Calculated properties

Crystal; System; Functional; Remark; Minimum interatomic distance between Hf of the adsorbed molecule and N of the substrate surface [angstrom]; Percentage elongation of the most stretched Hf-I bond of the adsorbate [%]; Bader charge of the adsorbate [e]
amorphous Si3N4 with 4.3 NH2 and 4.3 NH per nm²; HfI4 adsorbed, 1.16 nm² cell; r²SCAN+rVV10; "includes a surface proton's move; one patch of a glass that a learned potential made; the slab has a lower form"; 1.97; 9; -0.25